With revPBE, we obtain for Ba4 O12 Pb1 Sn1 Zr2 in I4/mmm (remark: doubtful) a directionally averaged hole effective mass (harmonic mean) of 2.028 m_0.
With DFT-PBE, we obtain for neutral Va_Se in a sheet of ordered GaSe₀.₅S₀.₅ (36-atom cell) (remark: doubtful) a valence band maximum below the vacuum level of 5.79 eV.
With PET-OMAD-S (machine-learned potential), we obtain for SnPbSi2 in P3m1 an atomic volume of 28.1 Å3/atom.
With HSE06@PBE, we obtain for the (112̄0) facet of Al₂CO (aluminium monoxycarbide) in P6̄m2 (3.4 Å film) an electron affinity (EA) of 2.95 eV.
With DFT-PBE, we obtain for a freestanding sheet of Se4 Sn1 Ta1 in P2/m (1 layer) a workfunction of 5.31 eV.
With PBE+D3(BJ), we obtain for a freestanding sheet of aurivilliusite (Hg₂OI) (2 layers) (remark: doubtful: the cells may differ in a second way, such as a distortion that only some of them made, so their differences needn't come from the stated change) a computed energy gap of 1.81 eV.
Calculations on Cu1 Sc1 Se2 in I4̄2d with DFT-r2SCAN yield a computed largest eigenvalue gap in the neighborhood of the Fermi level of 1.265 eV and a computed energy gap between occupied and unoccupied states of 1.265 eV.
Calculations on SiC (carborundum) in Imm2 with DFT (LDA) yield a density of 2.997 g/cm³, an average nearest-neighbor distance of 1.732 Å, a lattice parameter a of 3.053 Å, a lattice constant b of 5.622 Å, a cell length c of 5.178 Å and a mean Si–neighbor distance (4 nearest neighbors) of 2.007 Å. In the lab, SiC (α, P63mc) shows a density of 3.19 g/cm³ (ceramic).
Calculations on a sheet of ZnCd3Se4 in I-42m (1 layer) with HSE06@PBE yield a computed minimum direct band gap of 2.881 eV.
With DFT-PBEsol, we obtain for Al substituting for Si (site 5 of 9) in Ge7Si9 in Pm (1 in 18) an energy of substitution of 0.65 eV.
With DFT-PBEsol, we obtain for neutral P_Sb in ordered InP₀.₇₅Sb₀.₂₅ in I4̄2m (32-atom cell) a computed energy gap between occupied and unoccupied states of 0.121 eV.
With DFT-PBE, we obtain for the (100) surface of AgCuPdSn in Pmn21 (9.0 Å film) an electronic density of states near the Fermi level (within about 0.2 eV) of 0.379 states/eV per atom.
Calculations on the (101̄0) facet of HgS (mercury(II) sulfide) in P6₃mc (7.2 Å film) with DFT-PBEsol yield an average nearest-neighbor distance of 2.395 Å, a separation of the film's two opposite outermost atomic planes of 7.437 Å and a minimum interatomic distance of 2.317 Å.
With DFT-r2SCAN, we obtain for neutral Va_F in Cd1 F6 Pt1 in R3̄ (32-atom cell) a computed largest eigenvalue gap in the neighborhood of the Fermi level of 1.587 eV and a computed energy gap between occupied and unoccupied states of 1.587 eV.
Calculations on ordered Si₀.₅Ge₀.₅(112̄0) surface in R3̄m (7.9 Å film, hydrogen-capped) with HSE06@PBE yield a computed minimum direct band gap of 1.814 eV.
With DFT-PBE, we obtain for neutral Al_Ga in Al1 As3 Ga2 in Imm2 (30-atom cell) a mean radial displacement of the defect's first coordination shell (positive outward) of -0.013 Å and a maximum change in position of a host atom of 0.013 Å.
With DFT-PBEsol, we obtain for a (001)-oriented slab of OsSe₂ (osmium diselenide) (about 9 Å thick, with Te for the outermost Se) an electron affinity (EA) of 4.40 eV.
Calculations on Al2 Cl4 Cr1 Mn1 O4 in Fmm2 with rVV10 yield a density of 3.236 g/cm³, an average nearest-neighbor distance of 2.049 Å, a lattice parameter a of 6.510 Å, a lattice constant b of 7.430 Å, a cell length c of 15.56 Å and a mean Cr–neighbor distance (4 nearest neighbors) of 2.001 Å.
With PET-OMAD-S (machine-learned potential), we obtain for ordered Hf₀.₅Ti₀.₅S₂ in Pc a min. optical phonon freq. at Γ (imag. as negative) of 67.41 cm⁻¹.
With PBE+D3(BJ), we obtain for CuAlTe₂ (copper aluminium ditelluride) in I4̄2d a computed minimum direct band gap of 1.003 eV. As measured, it has a band gap of 2.06 eV.
With vdW-DF-C09, we obtain for C4 Mo1 Si3(112̄0) surface in P3m1 (7.8 Å film) a computed energy gap of 0.00 eV.
Calculations on V1 W2(0 0 1) surface in Fmmm (19.5 Å film) with DFT-PBEsol yield a specific surface energy of 3.29 J/m2.
Calculations on In2PAs in Cm with PET-OMat-S (machine-learned potential) yield an E_f of -0.23 eV atom⁻¹.
Calculations on CeO₂ (ceric oxide) in I4₁/amd with DFT-r2SCAN yield a computed energy gap of 2.00 eV. Experimentally, CeO2 (cubic, Fm-3m) has a band gap of 3.2 eV.